First-principles data

With r2SCAN on r2SCAN+rVV10 geometries, we obtain for the reaction Hf-N + HCl → Hf-Cl + H-N of one molecule with one Hf-N bond in Hf2Si2O5N2 (amorphous) (scissile bond 2.01 Å, one site picked for a low-lying TS, Hf reaction center bound to 3 O and 2 N, departing N bound to 4 Hf at 96°, 103° and 151° from the scissile bond) (remark: the same calculation in r2SCAN+rVV10 missed its lab check on reaction energies; a learned potential made the glass; other bonds change too; the search is unsure in glasses with a metal; the molecule falls apart with no barrier; the attacked bond doesn't fully break) a reaction energy (from the free gas and the empty glass, negative if favourable) of -0.86 eV.
With RPBE, we obtain for a single O adatom on bare ZrN(100) (remark: the same calculation in r2SCAN+rVV10 missed its lab check on barriers; the program warned about an electronic state) a hopping diffusion barrier in the easiest direction of 0.455 eV.
With r2SCAN+rVV10, we obtain for RuO4 adsorbed on hydroxylated rutile SnO2(110), with 4.7 terminal OH and 4.7 bridging OH per nm² (coverage 0.78 per nm², intact) a net Bader charge on the adsorbate of -0.04 e and a vacuum level shift on adsorption of 0.07 eV.
Calculations on Bi on Te's site in ZnTe [F-43m] with r2SCAN+rVV10 (remark: the spin is unsure) yield a unpaired electrons (charge +1) of 2, a unpaired electrons (charge 0) of 1, a unpaired electrons (charge -1) of 0.0, a local moment on the Bi atom (charge +1, in its PAW sphere) of 0.59 μB and a local moment on the Bi atom (charge 0, in its PAW sphere) of 0.29 μB.
Calculations on an In atom (bonded to 6 O; 3.62 Å from the defect) at two interstitial H from a split H2 (charge 0; as one H on metal and a hydroxyl; the metals nearest to either H are In at 1.9 Å, In at 2.1 Å, In at 2.6 Å, In at 2.6 Å and In at 3.1 Å) in a-In2O3 with r2SCAN (remark: such values missed their lab check, which had only other elements; a learned potential made the glass; includes a lasting rearrangement of the glass) yield a quadrupole coupling C_Q of ¹¹⁵In of -111 MHz and a field-gradient asymmetry η of 0.84.
Calculations on beryllium substituting for indium in wurtzite InN [P63mc] with HSE06 (remark: this charge state isn't settled) yield a distance from the Be atom to its nearest neighbour, N (charge +2) of 1.64 Å, a displacement of the Be atom from the lattice site (charge +2) of 0.78 Å, a distance from the Be atom to its nearest neighbour, N (charge -1) of 1.87 Å and a displacement of the Be atom from the lattice site (charge -1) of 0.03 Å.
Calculations on CHOH adsorbed on Ru(0001) with an O precoverage of 5.9 nm⁻² (supercell area of 1.02 nm²) with rev-vdW-DF2 yield a net Bader charge on the adsorbate of -0.25 e, a work function change on adsorption of -0.50 eV and a highest harmonic wavenumber of the adsorbate of 3508 cm-1.
Calculations on the reaction O-SiHCl2* + H2O → O-SiHCl(OH)* + HCl (co-reactant's ligand exchange; following O-H* + SiHCl3 → O-SiHCl2* + HCl; the grafted Si is bonded to one O of the surface) on α-cristobalite SiO2(101) with 4.9 single Si-OH groups per nm² (1.63 nm² supercell) with transition-state theory on ωB97M-V//r2SCAN+rVV10 (remark: r2SCAN+rVV10 missed its lab check on barriers) yield a log10 of the rate of crossing the barrier in s⁻¹ (from the gas at 1 Torr, per free site, 100 °C) of 2.6, a log10 of the rate of crossing the barrier in s⁻¹ (from the gas at 1 Torr, per free site, 200 °C) of 2.4, a log10 of the rate of crossing the barrier in s⁻¹ (from the gas at 1 Torr, per free site, 300 °C) of 2.3, a log10 of the rate of crossing the barrier in s⁻¹ (from the gas at 1 Torr, per free site, 400 °C) of 2.2, a log10 of the rate constant of crossing the barrier in s⁻¹ (from the adsorbed state, 100 °C) of 6.5 and a log10 of the rate constant of crossing the barrier in s⁻¹ (from the adsorbed state, 200 °C) of 7.7.
Calculations on an In atom (bonded to 6 O at 2.12 to 2.64 Å) in amorphous In-Ga-Zn oxide (In:Ga:Zn = 3:2:1) (defect-free, quenched sample 8) with HSE06 on r2SCAN geometries (remark: such values missed their lab check, which had only other elements; a learned potential made the glass) yield a quadrupole coupling C_Q of ¹¹⁵In of 217 MHz.
Calculations on boron substituting for silicon paired with phosphorus substituting for silicon in beta-Si3N4 (charge +1, C1 symmetry, atom: the defect's B, with 4 N as neighbours) with r2SCAN (remark: the defect has a further local mode, which wasn't calculated) yield an on-site force constant (stiffest axis, with all other atoms held) of 24.7 eV/Å², an on-site force constant (middle axis, with all other atoms held) of 19.0 eV/Å² and an on-site force constant (softest axis, with all other atoms held) of 10.6 eV/Å².
With r2SCAN, we obtain for the recoil ejection of InF from the surface of F-for-OH exchanged (3.4 nm⁻²) reconstructed amorphous InGaZnO4 with OH (collective outward-normal kick to InF, 4 In-O and 1 In-F surface bonds, In 1.99 Å below the highest atom, 1.16 nm² cell, 0 K) (remark: not checked against measurements; a learned potential made the glass) a frozen-atom removal energy (to take neutral InF far away with every atom frozen) of 8.19 eV.
With PBE0-D3(BJ)/SMD//B3LYP-D4 with 12 explicit outer waters, we obtain for the one-electron reduction of aqueous [Cu(C5H8NO2)(H2O)3]⁺ to neutral [Cu(C5H8NO2)(H2O)] with release of 2 H2O (ligand, in any protonation state: L-prolinate) (remark: the method's mean absolute error on like measurements is 0.19 V) a standard reduction potential vs SHE of -0.12 V.
With r2SCAN ΔSCF, we obtain for an O atom (neighbours Zn at 1.98 Å (which has 5 O), In at 2.01 Å (4 O), In at 2.04 Å (4 O); 3.12 Å from the defect) at an O vacancy holding one H (charge +1; as H on metal; the missing O was bonded to 2 In and 1 Ga; nearest metals Ga at 1.8 Å, In at 2.5 Å, In at 2.5 Å, Zn at 3.2 Å and In at 3.6 Å) in amorphous mixed oxide of indium, gallium and zinc in the atomic proportions 5:1:6 (remark: not checked against measurements; a learned potential made the glass; without the cell's charged background, about 0.2 eV higher per unit of positive charge) a core-level O 1s binding-energy shift (relative to its element's mean in the defect-free film) of 0.77 eV.
Calculations on a C atom (in C2H5; bonded to 2 H and C, and to Si of the surface) of reacted ZnEt2 (split into C2H5Zn (on Ge and O) and C2H5 (on Si)) on OH/H-terminated Si0.5Ge0.5(100) (OH on Si and H on Ge of each dimer, alternating sides along the row) (θ = 0.82 nm⁻²) with r2SCAN ΔSCF on r2SCAN+rVV10 geometries (remark: its lab check passed, but had no case like this; one random arrangement of the alloy; other products may be lower) yield a core-level C 1s binding energy (from the vacuum level of the adsorbate-free surface, calibrated to one measured line) of 288.42 eV.
Calculations on an H atom (neighbours Ga at 1.57 Å (which has 4 O); nearest O at 2.29 and 2.64 Å) at an O vacancy with one H 3.7 Å away (charge 0; as H on metal; the missing O was bonded to 1 In and 2 Ga; the metals nearest to the vacant site are In at 1.7 Å, Ga at 1.8 Å, In at 2.7 Å, Ga at 2.8 Å and Ga at 3.2 Å) in amorphous In-Ga-Zn oxide (In:Ga:Zn = 1:2:1) with HSE06 on r2SCAN geometries (remark: a learned potential made the glass; it may ionize in a larger cell; this form is never the stable one in HSE06) yield a net s spin on the atom (in its PAW sphere) of 0.004 electrons.
With r2SCAN on HSE06 geometries, we obtain for the oxygen–vacancy pair in C [Fd-3m] (charge +1, spin 1/2, about Cs symmetry, nucleus: C with 4 C at 1.53 to 1.55 Å, 2.42 Å from the atom with the most spin, mean of 2 alike, the higher in isotropic coupling's size of 2 such) (remark: may be spin-contaminated; in a test radical the isotropic part was over 25% off the all-electron value) an isotropic ¹³C hyperfine coupling a of 34.0 MHz and an axial ¹³C hyperfine coupling b (A∥ = a + 2b) of 4.98 MHz.
Calculations on the reaction Ge2H6(g) → GeH3* + GeH3* (dissociative adsorption) at two top atoms that face each other across a trough (bare Si and bare Si) on otherwise H-covered Si(110) (1.25 nm² cell) with ωB97M-V//r2SCAN+rVV10 (remark: not checked against measurements) yield a reaction energy (from the separated reactants to the product) of -2.76 eV.
Calculations on nickel substituting for hafnium in HfSiO4 [I41/amd] (M_tot = 2 μ_B at q = -2, M_tot = 1 μ_B at q = -3) with DD-r2SCAN (remark: the carrier changes its orbital on the way; such barriers missed their lab check, and real ones can be far lower) yield a classical capture barrier from the configuration-coordinate curves (electron capture at charge -2) of 0.05 eV and a Marcus capture barrier (electron capture at charge -2) of 0.04 eV.
With r2SCAN with HSE06 band edges, we obtain for cadmium substituting for aluminum in AlInP2 [P-4m2] (μi = μi(pure element) for every species) (remark: not checked against measurements) a formation energy with Fermi level in mid gap of 1.29 eV and a most stable charge with Fermi level in mid gap of -1 e.
With r2SCAN, we obtain for rutile GeO2 (P42/mnm) with H on 3.12% of the O sites (2.2×10²¹ cm⁻³) (periodic array of neutral dopants, at the undoped r2SCAN lattice, site symmetry mm2) (remark: not checked against measurements) a mean nearest-neighbor distance of H of 1.954 Å, a shortest nearest-neighbor distance of H of 1.841 Å, a longest nearest-neighbor distance of H of 2.179 Å, a displacement of H from the lattice site of 0.12 Å and a mean nearest-neighbor distance of the replaced atom in the undoped host of 1.888 Å.
Calculations on hafnium substituting for aluminum paired with zirconium substituting for aluminum in 2H-AlN (charge +1, spin 1/2, about C1 symmetry, nucleus: Al with 4 N at 1.87 to 1.91 Å, 3.09 Å from the atom with the most spin) with PBEsol on HSE06 geometries yield a quadrupole coupling eQVzz/h of ²⁷Al of -3.39 MHz and a net spin on the atom (in its Voronoi cell) of 0.063 electrons.
With LDA, we obtain for polar orthorhombic (Pca21) ZrO2 with Al on 12.5% of the cation sites and compensating vacancies on 3.12% of the O sites, with the dopants clustered on neighbouring sites (stress-free, Zr28Al4O62 cell, uniform polarization reversal with the polar and spacer layers swapping roles) (remark: the same calculation in r2SCAN+rVV10 missed its lab check; real films switch at far lower fields) an intrinsic coercive field from the path's steepest slope (forward) of 9.2 MV/cm and an intrinsic coercive field from the path's steepest slope (backward) of 8.0 MV/cm.
Calculations on the aqueous Hf(OH)3-OHf(OH)3 + HF reaction (Hf–O cleavage, HfO2 cluster model) (2 added explicit waters, c(etchant) = 1 mol/L, via initial addition of the new group to the metal) with ωB97M-V/SMD//B3LYP-D4 (remark: this method missed its lab check; includes the metal's uptake of water; the metal may hold too few waters; forms with a further bridge, which can be much lower, were left out) yield a Gibbs energy of the reactant complex relative to the separated reactants (25 °C) of -53.8 kJ/mol, a Gibbs energy of the first transition state relative to the separated reactants (Hf-F forms and H transfer, 25 °C) of -38.9 kJ/mol, a Gibbs energy of the intermediate relative to the separated reactants (with the bond whole and a new group other than water on the metal, 25 °C) of -125.3 kJ/mol, a Gibbs energy of the second transition state relative to the separated reactants (Hf-O breaks, 25 °C) of -71.6 kJ/mol and a Gibbs energy of the product complex relative to the separated reactants (25 °C) of -73.9 kJ/mol.
With harmonic transition-state theory on rev-vdW-DF2, we obtain for Si3H8* → SiH3SiHSiH3* + H* on Cl-precovered Ni/Si-terminated NiSi(111) (6.9 Cl/nm²) (supercell area of 1.16 nm²) (remark: this method missed its lab check on clean surfaces' barriers; the layer rearranges into a higher form than its reference, and a lower one may exist; no saddle was found on the path) a log10 of the backward rate constant in s⁻¹ (300 °C, per site at unit coverages) of 5.5.